First-principles data

Crystal & Symmetry & Method & Result \\
\hline
BaMg$_4$Ga$_2$ & Cmmm & r²SCAN & ΔE$_f$ -0.27 eV/atom \\
Sr$_2$O(OH)$_2$ & P$\bar{3}$m1 & r2SCAN+rVV10 & E$_{hull}$ 47 meV atom⁻¹; atomization energy per atom 4.70 eV/atom; ρ 3.75 g/cm3 \\
RbHgMnCl$_5$ & C2/c & r2SCAN+U+rVV10 shifted to the HSE06 gap & long-wavelength index of refraction 1.80; electronic dielectric constant 3.24; index of refraction at 589 nm 1.85; optical anisotropy Δn in the long-wavelength limit 0.077; birefringence Δn at 589 nm 0.089; Abbe's number 19 \\
Hg4AsI5 & Cmce & r2SCAN+rVV10 shifted to the HSE06 gap & calculated absorption edge offset above E$_g$ 0.50 eV; photon energy hν at the 10 per micron onset of direct absorption 2.84 eV; α at 589 nm (direct transitions only) 0.23 per μm; ideal PCE at 0.5 μm absorber thickness (direct transitions only) 13.4 % \\
(C2H6OS)(CHBr3) & Cc & r2SCAN+rVV10 & elastic stiffness C11 19.2 GPa; elastic stiffness C12 6.3 GPa; elastic stiffness C13 11.3 GPa; elastic stiffness C22 13.9 GPa; elastic stiffness C23 7.1 GPa; elastic stiffness C33 11.2 GPa \\
ordered CaIn$_{1.5}$Ga$_{0.5}$ & P3m1 & r²SCAN & ΔE$_f$ -0.57 eV/atom \\
Ni$_2$Zr$_3$B$_2$N$_3$ & I4/mmm & r²SCAN & ρλ figure of merit along the worst transport axis 42.3 ×10⁻¹⁶ Ω m² \\
Y$_2$Ir$_5$GaB$_2$ & P4/mbm & r²SCAN & 4p orbital population per Ga atom (occupied states) 2.4; occupied Ga 4p band centre relative to E$_F$ -3.91 eV; 2p orbital population per B atom (occupied states) 2.5; occupied B 2p band centre relative to E$_F$ -4.96 eV \\
MgRhIr$_2$B & P4/mmm & r²SCAN & ρλ figure of merit along the worst transport axis 12.7 ×10⁻¹⁶ Ω m² \\
Tl$_2$SnTeSe & P2$_1$/m & r2SCAN+rVV10 & Se 4p contribution to N(E$_F$) in states per eV per Se atom 0.020 \\
La$_3$In$_3$Ga & C2/m & r²SCAN & ΔE$_f$ -0.66 eV/atom \\
CuMoO4 & Cmcm & r²SCAN & electron DOS mass m$_{de}$ 19 m0; effective density of states in the conduction band at 300 K 2.1e+21 cm^-3; separation between the lowest conduction band and the next one of the same spin 0.05 eV; hole DOS mass m$_{dh}$ 17 m0; valence band effective density of states N$_v$ at 300 K 1.8e+21 cm^-3; valence-band separation E$_{v1}$ − E$_{v2}$ within the VBM spin channel 0.22 eV \\